First-principles data

| Compound | Symmetry | Case | Functional | Softest optical mode frequency at q = 0 (negative if unstable) [cm-1] |
|---|---|---|---|---|
| K2TlVSe4 | I-42m | +2% uniaxial strain along [001] | HSE06 | 37.52 |